Simulation summary

tetragonal La15YMg4 (P4/mmm) / DFT (r2SCAN) / E_f -0.03 eV atom⁻¹
orthorhombic BaEuSn (Pnma) / DFT (r2SCAN) / number of electrons in occupied 5p states per Ba atom 5.9 / occupied Ba 5p band centre relative to the VBM -14.35 eV / number of electrons in occupied 5d states per Eu atom 1.5 / occupied Eu 5d band centre relative to the VBM -2.05 eV / number of electrons in occupied 4f states per Eu atom 6.9 / occupied Eu 4f band centre relative to the VBM -0.18 eV
orthorhombic YAg7Zn5 (Imm2) / DFT (r2SCAN) / ωp 5.32 eV / √⟨v_F²⟩ 6.99 ×10⁵ m/s / bulk resistivity × electron mean free path 13.1 ×10⁻¹⁶ Ω m² / minimum plasma frequency 5.08 eV / max. plasma freq. 5.69 eV / ρ × λ (best axis) 11.7 ×10⁻¹⁶ Ω m²
monoclinic Nb3Fe (P2_1/m) / DFT (r2SCAN) / magnetic polarization J 0.060 T / spin polarisation at the Fermi level 0.0 %
orthorhombic La2CoO4 / r2SCAN+U / Pugh's ductility index (B/G) 2.16 / longitudinal wave velocity 5.65 km s⁻¹ / sound velocity vT (shear mode) 3.02 km s⁻¹ / average speed of sound 3.38 km s⁻¹ / Debye characteristic temperature 418 K / lower limit of lattice thermal conductivity 1.1 W m-1 K-1
tetragonal Co8Ge (I4/mmm) / DFT (r2SCAN) (remark: metallic, and in good metals electrons carry most of the heat) / Pugh's ductility index (B/G) 2.24 / longitudinal wave velocity 5.82 km s⁻¹ / sound velocity vT (shear mode) 3.08 km s⁻¹ / average speed of sound 3.44 km s⁻¹ / Debye characteristic temperature 459 K / lower limit of lattice thermal conductivity 1.3 W m-1 K-1
tetragonal Ni7ZnAs2 (I4/mmm) / DFT (r2SCAN) / optical absorption per unit volume of a small spherical particle in water between 400 and 700 nm 20 μm²/μm³ / optical absorption per unit volume of a small spherical particle in water between 700 and 1350 nm 4.4 μm²/μm³
hexagonal VMoSe4 (P-6m2) / r2SCAN+rVV10 shifted to the HSE06 gap / n∞ 3.84 / optical permittivity ε_opt 14.7 / index of refraction at 589 nm 4.02 / zero-frequency electronic birefringence Δn(0) 0.852 / 589 nm birefringence 0.802 / threshold energy for direct absorption of 1 per micrometer 0.79 eV
Ra2YWO6 (R-3m) / r2SCAN+U shifted to the HSE06 gap / calculated offset of the absorption onset above the band gap 0.39 eV / threshold energy for direct absorption of 10 per micrometer 1.37 eV / α_direct at λ = 589 nm 1.2 per μm / photovoltaic efficiency limit of a 0.5 μm film from direct optical transitions 16.4 %
tetragonal Mg2Au2Sb (P4/mbm) / DFT (r2SCAN) / optical absorption per unit volume of a small spherical particle in water between 400 and 700 nm 11 μm²/μm³ / optical absorption per unit volume of a small spherical particle in water between 700 and 1350 nm 3.2 μm²/μm³
CsLiFe2I8 (P-3) / r2SCAN+U+rVV10 / mean atomic volume 38.7 Å³ per atom
Sc4Co3Pt (Pmmm) / DFT (r2SCAN) / ρλ figure of merit along the worst transport axis 17.9 ×10⁻¹⁶ Ω m² / transport spin polarization 58 %
TbNiAl2 (Cmcm) / DFT (r2SCAN) / bulk modulus B 97 GPa
monoclinic Na3Ce2Cl8 (C2/m) / hybrid DFT (HSE06) / calculated smallest direct gap 0.40 eV
CsRbSr2As2 (P4mm) / DFT (r2SCAN) / bandgap (r2SCAN, SOC not included) 1.33 eV
cubic Cr3P (Pm-3n) / DFT (r2SCAN) / average net Bader charge per Cr atom 0.46 e / average net Bader charge per P atom -1.39 e